Calculated properties

r2SCAN on r2SCAN+rVV10 geometries predicts that a surface Co atom (bonded to 9 Co, and to W of the adsorbate; 0.2 Å below the adsorbate-free surface's top heavy atom) beside intact adsorbed WF6 on clean Co(0001) (areal coverage of 1.19 per square nanometer) (remark: partly dissociated, with a bond stretched by over 18%) has a ground-state q_Bader(Co) of -0.20 e, a final-state partial charge on Co from Bader analysis, including the charge of the core hole of -0.26 e, a local spin magnetic moment on Co in the ground state of 1.47 μB and a Co atomic spin moment (core-hole state) of 0.22 μB.